DFT results

K₄Dy₃PuS₈ (R3̄m, No. 166)
functional: r²SCAN+rVV10
total moment (4f moments not included): 5 μB per formula unit
magnetisation excluding the 4f contribution: 0.14 T

Ba₂YF₇ (P2₁/c, No. 14)
functional: DFT (r2SCAN)
Ba 5p orbital occupancy per atom: 5.9
Ba 5p-band center vs. VBM (occupied states): -8.19 eV
Y 4d orbital occupancy per atom: 1.0
Y 4d-band center vs. VBM (occupied states): -1.75 eV
F 2p orbital occupancy per atom: 5.7
F 2p-band center vs. VBM (occupied states): -1.05 eV

TiTa₁₄Nb (Cmmm, No. 65)
functional: DFT (r2SCAN)
plasma energy: 6.33 eV
rms Fermi velocity ⟨v_F²⟩^(1/2): 4.73 ×10⁵ m/s
ρλ: 6.26 ×10⁻¹⁶ Ω m²
ωp,min: 5.77 eV
largest principal plasma frequency: 7.22 eV
resistivity scaling figure of merit ρλ for the best axis: 4.79 ×10⁻¹⁶ Ω m²

CuAuZn4 (C2/m)
functional: DFT (r2SCAN)
optical reflectivity R at 450 nm: 63 %
optical reflectivity R at 550 nm: 78 %
optical reflectivity R at 633 nm: 84 %
optical reflectivity R at 650 nm: 85 %